PBE0-D3(BJ)//ωB97X-D3(BJ) run on the gas-phase ion-pair formation e⁻ + PMe2 → PMe⁺ + CH3⁻ + e⁻ (remark: not checked against measurements) finished: thermochemical threshold energy at 0 K = 11.84 eV
RPBE//rev-vdW-DF2 run on the reaction cyclo[CH2CH2CH2CH2CH2CH]* → cyclo[CH2CH2CH2CH2CHCH]* + H* on Ir(111) finished: activation barrier from the adsorbed reactant = 0.53 eV
LAK ΔSCF on r2SCAN geometries run on amorphous layers of HfO2 and SiO2 between TiN(001) contacts with 1.7 × 10¹⁴ cm⁻² of additional oxygen, O atom (bonded to 3 Hf at 2.02 to 2.12 Å; 4.2 Å into the amorphous HfO2 from the electrode's outer plane) in a stack (remark: atoms' shifts narrowly missed their lab check; one small model of the interface; the oxide's binding energies are probably too high) finished: core-level O 1s binding energy (from the Fermi level, calibrated to one measured line) = 531.60 eV
ωB97M-V/SMD//B3LYP-D4 run on the aqueous cleavage of the Si-O bond of Si(OH)3-OH by H2SO4, 3 further explicit waters, etchant at 1 mol/L, its parts already together, associative path (remark: this method missed its lab check) finished: Gibbs energy barrier at 25 °C (largest rise from the reactants or any minimum reached first) = 50.1 kJ/mol, log10 of the Eyring rate per bond in s⁻¹ (25 °C, 1 mol/L of preassociated etchant) = 4.0
r2SCAN with semicore states run on amorphous In-Zn oxide (In:Zn = 1:1), Zn atom (bonded to 4 O at 1.94 to 2.07 Å), defect-free, quenched sample 4 (remark: such values missed their lab check; a learned potential made the glass) finished: quadrupole coupling C_Q of ⁶⁷Zn = 13.8 MHz
r2SCAN+rVV10 run on amorphous Si2N2O surface model with NH2, OH and NH groups at respective areal densities of 1.7, 3.4 and 3.4 nm⁻², reaction O-H* + HfCp(NMe2)3 → O-Hf(NMe2)3* + CpH (HfCp(NMe2)3 = (cyclopentadienyl)tris(dimethylamido)hafnium), 1.18 nm² of surface per supercell (remark: not checked against measurements; its edge-sharing tetrahedra may be unusually reactive; one patch of a glass that a learned potential made; the gaseous product is hardly bound there; the slab has a lower form) finished: reaction energy (from the separated reactants to the adsorbed products) = -0.52 eV
transition-state theory on rev-vdW-DF2//r2SCAN+rVV10 run on amorphous HfO2 with 6.7 OH per nm², reaction O-H* + MoCl5 → O-MoCl4* + HCl at a full inhibitor layer of butanethiol (bound by BuSH + OH* → C4H9S* + H2O; 3.3 per nm²), less one molecule per cell,, 1.19 nm² cell, gas at 10 Pa (remark: not checked against measurements; one patch of a glass that a learned potential made; with estimated vibrations) finished: Arrhenius activation energy of the reaction from the adsorbed state (400 °C) = 0.46 eV
TASK run on near-interfacial V_O defect with one N atom added, a-HfO2 on a-InGa3Zn2O8, 0.2 Å into the a-HfO2 from interface 1 (remark: one site in one model; a metastable level in HSE06; includes a wider rearrangement of the stack; the same calculation in HSE06 missed its lab check) finished: transition level above valence band of amorphous InGa3Zn2O8 (0/-1) = 1.41 eV
HSE06 run on ferroelectric NbLiO3, point defect F_{O}, using elemental reference phases for the atomic chemical potentials (remark: not checked against measurements) finished: formation energy with Fermi level in mid gap = -1.81 eV, most stable charge with Fermi level in mid gap = 1 e, formation energy with Fermi level at valence band top (charge +1) = -4.42 eV, formation energy with Fermi level at valence band top (charge 0) = 0.10 eV
HSE06 run on interstitial H in amorphous InGaZnO4 of low density (5.53 g/cm³), mean over 5 sites with 1 Ga + 2 Zn around the hydroxyl's O, Fermi level at the conduction band minimum, against ½H2 (remark: a learned potential made the glass; not checked against measurements) finished: formation energy (charge +1) = -0.41 eV
ωB97M-V/SMD//B3LYP-D4 run on the intermediate in the aqueous cleavage of the Si-O bond of Si(CH3)-O at a corner of the cage Si4O6, whose other corners bear H (a cluster model of a low-k organosilicate) by H3PO4, 3 further explicit waters, etchant at 1 mol/L, associative path; at this point: adduct finished: Si-O Wiberg bond order (bond to the leaving group) = 0.64, intrinsic atomic orbital charge on the central Si = 1.75 e, intrinsic atomic orbital charge on the leaving O = -0.99 e
LAK on r2SCAN geometries run on amorphous InGaZnO_x (In/Ga/Zn molar ratio 1/3/2), Zn atom (bonded to 4 O at 1.87 to 2.04 Å), pristine, quenched model 5 (remark: such values missed their lab check; a learned potential made the glass) finished: quadrupole coupling C_Q of ⁶⁷Zn = 26.6 MHz
rev-vdW-DF2 run on Ni(CH2CHCH2)Cp adsorbed on Si-terminated NiSi2(111) precovered with 5.2 I per nm², slab area 1.15 × 10⁻¹⁴ cm² per cell finished: shortest bond from adsorbate C to surface Si = 1.93 Å, longest Ni-C bond length within the adsorbate = 2.15 Å, longest C-C bond length within the adsorbate = 1.49 Å
HISS run on H-occupied O vacancy in amorphous In-Ga oxide with In:Ga = 2:1, E_F = E_C, with ½O2 and ½H2 as reference states (remark: a learned potential made the glass; not checked against measurements; some of its traps are shallow in r2SCAN, and may ionise in a larger cell) finished: standard deviation over sites of the formation energy (charge -1) = 0.56 eV
PBEsol ΔSCF on r2SCAN+rVV10 geometries run on bare RuAl(110), Cl atom (bonded to Si; one of 2 alike) of intact adsorbed SiCl4, coverage 1.00 per nm² (remark: its lab check passed, but had no case like this; at best metastable, as a reacted form is lower; a charge-transfer final state, so the main line may lie higher) finished: core-level Cl 2p3/2 binding energy (from the Fermi level, calibrated to one measured line) = 200.64 eV
ωB97M-V/C-PCM//B3LYP-D4 run on H2O2-mediated Ge–O bond scission in the GeO2 model cluster GeF3-OGe(OH)3 in water without cleavage of the etchant's O–O bond, associative attack at 1 molar etchant, with 3 more water molecules included explicitly (remark: this method missed its lab check) finished: Gibbs energy of the fifth intermediate relative to the separated reactants (adduct, 25 °C) = 7.6 kJ/mol, Gibbs energy of the sixth transition state relative to the separated reactants (Ge-O breaks, 25 °C) = 13.1 kJ/mol, Gibbs energy of the product complex relative to the separated reactants (25 °C) = -11.7 kJ/mol
r2SCAN+rVV10//rev-vdW-DF2 run on SiO* → O* + Si* on Mo(111) (remark: not checked against measurements) finished: reaction energy (each species adsorbed separately) = -0.50 eV
optB88-vdW//rev-vdW-DF2 run on reaction Ru(Me-amd)2(CO)2* + O* → Ru(Me-amd)(CO)2* + CH3NC(CH3)(O)NCH3* on Ru(10-11), Me-amd: N,N'-dimethylacetamidinate (remark: this method puts whole depositions too far uphill) finished: reaction energy (each species adsorbed separately) = 0.06 eV
rev-vdW-DF2//r2SCAN+rVV10 run on Ge(111):H (1 H per top Ge), etch step (*Ge)3GeH + HF(g) → (*Ge)3GeF + H2(g) (HF replacing H), simulation box with 1.25 nm² in-plane area (remark: r2SCAN+rVV10 missed its lab check on barriers) finished: activation barrier (from the adsorbed state) = 1.25 eV, transition-state energy (relative to the separated reactants) = 1.10 eV, reverse barrier (from the adsorbed products) = 1.57 eV
DD-PBE0 on HSE06 geometries run on HfSiO4 in I41/amd, vacancy of O, charge +1, spin 1/2, about Cs symmetry, nucleus: Hf with 7 O at 2.02 to 2.26 Å, 3.74 Å from the atom with the most spin (remark: this charge is never the stable one; the isotropic part lacks core polarization) finished: isotropic ¹⁷⁷Hf hyperfine coupling a = 18.4 MHz, axial ¹⁷⁷Hf hyperfine coupling b (A∥ = a + 2b) = 3.59 MHz
rev-vdW-DF2 run on CH3CH(CH3)O loss from AlH2(CH3CH(CH3)O)* to give AlH2* + CH3CH(CH3)O* on Al3Ti(110) (Al-terminated) (remark: this method missed its lab check) finished: activation barrier from the adsorbed reactant = 0.45 eV, energy of the transition state relative to the gas-phase reactant = -1.94 eV
r2SCAN + Boltzmann transport with a constant mean free path run on NiAs-type BiRh, r2SCAN-relaxed structure (remark: not checked against measurements; the lattice has imaginary phonons at 295 K in one or more functionals) finished: transverse orbital magnetoresistance Δρ/ρ (averaged over three axes, with field times mean free path at 100 T nm) = 1.1 %, transverse orbital magnetoresistance Δρ/ρ (averaged over three axes, with field times mean free path at 1000 T nm) = 26 %, longitudinal orbital magnetoresistance Δρ/ρ (averaged over three axes, with field times mean free path at 100 T nm) = 0.85 %, longitudinal orbital magnetoresistance Δρ/ρ (averaged over three axes, with field times mean free path at 1000 T nm) = 13 %
B2GP-PLYP-D3(BJ)//ωB97X-D3(BJ) run on the gas-phase dissociative ionization e⁻ + nPr → CH3CH2CH + H⁺ + 2 e⁻, parent molecule: propyl radical (remark: not checked against measurements; a ground state's spin is unsure) finished: thermochemical threshold energy at 0 K = 18.13 eV
HISS run on O vacancy near the interface of HfO2/SiO2 on the Si(001) substrate, 1.6 Å into the amorphous HfO2 from interface 2, the first interface of SiO2 with HfO2, at a site bonded to 3 Hf, Fermi level at the VBM of Si, against O2 molecules (remark: one site in one model; the defect moves or rebonds away from this site; a lower structure may be missing; not checked against measurements) finished: formation energy (charge +2) = 2.43 eV